Calculated properties

Compound & Symmetry & Theory & Intrinsic carrier concentration n$_{i}$ at T = 300 K [cm^-3] & Intrinsic carrier concentration n$_{i}$ at T = 600 K [cm^-3] & Intrinsic carrier concentration n$_{i}$ at T = 900 K [cm^-3] \\
\hline
TaMoN & P4/nmm & HSE06 + spin-orbit coupling & 5.3e+21 & 5.3e+21 & 5.4e+21 \\